Task: estimate the r2SCAN result for NaVN₂ (R32).
Answer: shear modulus of elasticity 32 GPa and Young's modulus 84 GPa

Task: estimate the r²SCAN+rVV10 result for KCa₄Hg₂TlC₁₆ (C2/m).
Answer: mass per unit volume 4.34 g cm⁻³, decomposition energy ΔE_d (compound minus competing phases) 43 meV/atom, E_coh 5.86 eV atom⁻¹ and electronic density of states at the Fermi level N(E_F) 0.30 per eV per atom

Task: estimate the r²SCAN+rVV10 result for the (001) face of RaHgTe₂ (I4/mcm).
Answer: E_surf 0.40 J/m²

Task: estimate the r²SCAN+rVV10 result for MnIn₁₅Te₇Se₁₆Cl (Cm).
Answer: mass per unit volume 4.87 g cm⁻³ and E_coh 3.24 eV atom⁻¹

Task: estimate the derived from a search for surface states (r²SCAN) result for Cu2Ga2W3MoO16 (Pc) (remark: may differ on a face or cut of like energy).
Answer: surface-to-bulk band gap ratio (semilocal DFT) 100 %

Q: What does r2SCAN give for Mo₃N₂ (P6₃/mmc)?
A: The volume per atom is 11.2 Å3/atom.

Task: estimate the r2SCAN result for orthorhombic LiO₂.
Answer: magnetic moment per atom 0.00 Bohr magnetons per atom

Task: estimate the r2SCAN result for Cs₂BaZn₄Ga₄Sb₈O₃₂ (P2).
Answer: theoretical band-gap energy 2.33 eV

Task: estimate the r2SCAN result for Fe₆SnSb₃ (P6₃/m).
Answer: volume per atom 17.9 Å3/atom

Q: What does r2SCAN give for AgNiF₃ (Pnma)?
A: The volume per atom is 12.0 Å3/atom.

Task: estimate the r2SCAN result for TiNbFe₂CoSi (Cmc2₁).
Answer: volume per atom 13.0 Å3/atom

Task: estimate the HSEsol result for NaMg₇Hg₂₃BS₃₂ (Cm).
Answer: volume per atom 23.9 Å3/atom

Task: estimate the r2SCAN result for NiAs-type MoN (P63/mmc).
Answer: mass per unit volume 9.17 g cm⁻³, E_coh 5.69 eV atom⁻¹ and electronic density of states at the Fermi level N(E_F) 0.446 per eV per atom
Experimentally, MoN (hexagonal) has a density of 9.2 g/cm³ (298 K).

Task: estimate the r2SCAN result for Y₄Rh₃Pt₉ (Pm3̄m) (remark: the magnetic order is undecided).
Answer: largest atomic magnetic moment 0.46 μB, spontaneous magnetization 0.00 T, magnitude of the spin polarization at the Fermi level 0.00 % and energy gain of the FM state over the most stable alternative spin configuration -3 meV per magnetic atom

Q: What does HSE06 give for GaNbO4 (C2/m)?
A: The optical dielectric constant is 3.95, the min. optical phonon freq. (Γ point) is 112 cm^-1 and the highest Γ-point phonon frequency including LO–TO splitting is 1043 cm^-1.

Task: estimate the HSE06 result for Zn₃BeTe₄ (R3m).
Answer: theoretical band-gap energy 2.68 eV